Simulation summary

In2WN4 [R-3], (3-1-21) surface
functional: r²SCAN
surface energy: 1.45 J/m²

LiAl$_2$VN$_4$ [I$\bar{4}$2m], (110) facet
functional: r²SCAN
surface energy: 1.67 J/m²

RbNbW$_2$O$_9$ [Cmm2], (110) facet
functional: r²SCAN
surface energy: 0.45 J/m²

Ba$_3$In$_2$O$_6$ [I4/mmm], (101) facet
functional: r²SCAN
surface energy: 0.77 J/m²

SrZr$_2$N$_3$ [P$\bar{3}$m1], (01$\bar{1}$1) facet
functional: r²SCAN
surface energy: 1.35 J/m²

Cu$_6$GaGe [P$\bar{6}$m2], (20$\bar{2}$1) facet
functional: r²SCAN
surface energy: 1.30 J/m²

CoIr2 [P63/mmc], (10-11) surface
functional: DFT-LDA
surface energy: 3.08 J/m²

Sr$_2$AlCrO$_5$ [Ima2], (110) facet
functional: r²SCAN
remark: may be polar
surface energy: 1.63 J/m²

Ni3Pt5P3 [I41md], (107) surface, no spin
functional: r²SCAN
surface energy: 1.29 J/m²

Eu3GaO [I4/mcm], (310) surface
functional: r²SCAN
surface energy: 0.80 J/m²

Ti$_2$W [P$\bar{3}$m1], (20$\bar{2}$1) facet
functional: r²SCAN
surface energy: 2.35 J/m²

Zr3Ta8C7 [C2/m], (20-1) surface
functional: r²SCAN
surface energy: 2.35 J/m²

AcSnGe [I41md], (110) surface
functional: r²SCAN
surface energy: 0.61 J/m²

Lu5Cu4Zr10N20 [C2/m], (001) surface
functional: r²SCAN
surface energy: 1.01 J/m²

WB3 [P-6m2], (21-30) surface
functional: r²SCAN
surface energy: 3.46 J/m²

La$_7$ScTi$_8$Sb$_8$O$_{48}$ [P312], (10$\bar{1}$1) facet
functional: r²SCAN
surface energy: 0.95 J/m²